Calculated properties

According to HSE06, the V$_\text{C}$–Mg$_\text{Si}$ pair in 4H-carborundum (4H polytype, charge -1, spin 1/2, on the hexagonal site of C and the quasi-cubic site of Si, about Cs symmetry, nucleus: Si with 3 C at 1.87 to 1.91 Å, 3.2 Å from the atom with the most spin, mean of 2 alike) (remark: the isotropic part lacks core polarization) has a ²⁹Si principal hyperfine coupling constant (smallest in magnitude) of -53.8 MHz, a median-magnitude eigenvalue of A(²⁹Si) of -56.2 MHz and a silicon-29 hyperfine interaction along the principal axis of strongest coupling of -83.6 MHz. According to PBEsol on rescaled r²SCAN geometries, a freestanding 0.68 nm (110) film of moly disilicide in I4/mmm, tetragonal (slab of 3 atomic layers, ordered O adlayer (5.6 atoms/nm²) on the top surface, 300 K, transport along [1$\bar{1}$0]) (remark: not checked against measurements) has a Sharvin conductance per unit width with E$_{F}$ shifted by -0.2 eV of 3.71 G₀/nm, a Sharvin conductance per unit width with E$_{F}$ shifted by -0.1 eV of 3.29 G₀/nm, a Sharvin conductance per unit width with E$_{F}$ shifted by +0.1 eV of 4.02 G₀/nm and a Sharvin conductance per unit width with E$_{F}$ shifted by +0.2 eV of 4.16 G₀/nm.